Calculated properties

SrZnGe [P-6m2] was studied in r2SCAN, where its product of resistivity and electron mean free path along the least favourable axis equals 52.8 ×10⁻¹⁶ Ω m².
Within r2SCAN, rhombohedral BaIr2Zn [R3m, rhombohedral] is found to have a product of resistivity and electron mean free path along the least favourable axis of 112 ×10⁻¹⁶ Ω m² and a degree of transport spin polarisation of 4 %.
Within r2SCAN, trigonal La2NiPt3In2 [P3m1, trigonal] is found to have a product of resistivity and electron mean free path along the least favourable axis of 28.3 ×10⁻¹⁶ Ω m².
tetragonal Ca2Pd3PtAl4 [P-4m2, tetragonal] was studied in r2SCAN, where its product of resistivity and electron mean free path along the least favourable axis equals 21.8 ×10⁻¹⁶ Ω m².